DFT results

At the r2SCAN+rVV10 level, orthorhombic Y₇Cu₂Te₂ in Imm2 shows a ρ_calc of 5.63 g/cm3, an E_hull (compound itself excluded from the hull) of -7 meV per atom, a cohesive energy Ec of 4.65 eV per atom and a DOS at the Fermi level of 0.63 per eV per atom.
According to HSE06, hexagonal Hf₂InN in P6₃/mmc has a formation energy of -1.08 eV per atom.
According to r2SCAN, trigonal ScTa₂O₆ in P321 has a volume of 11.5 Å³/atom.
At the r2SCAN level, an orthorhombic AgCu₂PS₄(110) slab in Pmn2₁ shows a specific surface energy of 0.23 J m-2.
At the Kwant, on bands from HSE06 with spin-orbit coupling level, inverse spinel MgGa₂O₄ in Imma (remark: or less) shows a tunnel diode peak current density JP of -6 log₁₀ of A/cm² and a tunnel current density J_tun at a reverse voltage of 0.3 V of -6 log₁₀ of A/cm².
At the the Bethe-Salpeter equation for an X-ray absorption spectrum (on r2SCAN's bands) level, triclinic ZnHPO₄·H₂O in P-1 (element: O, site: O2) (remark: at one of O's 15 sites) shows a X-ray absorption cross section at the first maximum of the oxygen K edge from the Bethe–Salpeter equation of 2.96 Mb.
At the strained cells' levels (r2SCAN, without spin-orbit coupling) level, tetragonal Ag₂CdSiTe₄ in I-42m shows a deformation potential Ξ of the conduction band of 5.3 eV.
At the the Boltzmann equation for a metal (r2SCAN, scaled by Ziman's formula, with PBEsol's spin-orbit correction) level, cubic ScHf₃N₄ in Pm-3m shows a ρph(77 K) from Ziman's resistivity formula of 1.41 uOhm cm.
At the BSE on r2SCAN level, rhombohedral Sr₃DyRhO₆ in R-3c shows a X-ray linear dichroism (XLD) at the oxygen K edge of 0.65 Mb and a BSE depth of the lowest-energy O K-edge XAS peak below the CBM of 2.2 eV.
At the a learned potential, harmonic, on a structure that the potential relaxed and DFT didn't level, Sr3TiTaO7 in I4mm shows a MLIP-predicted lowest ω_opt(Γ) (< 0 if imaginary) of 78 cm-1, a highest Γ-point phonon frequency without LO-TO splitting (machine-learning potential) of 684 cm-1, a lowest cell-doubling zone-boundary phonon frequency (MLIP, imaginary modes shown as negative) of -37 cm-1, a most negative phonon frequency (MLIP, 0 if no imaginary modes) of -37 cm-1 and a phonon ω_max (MLIP) of 852 cm-1.
At the r2SCAN level, a monoclinic Hf₃C₂O(310) slab in C2/m shows a work function of 2.53 eV.
According to r2SCANh, orthorhombic RuTe₂ has a static εr of 20.5.